Crystal & Space group & Case & Method & Result \\
\hline
SnS$_2$ (tin(IV) sulfide) & - & 2D slab & DFT (PBEsol) & calculated smallest direct gap 1.812 eV \\
Sr2LaVO6 & I4/m & - & PBE+U & volume 14.6 Å³/atom \\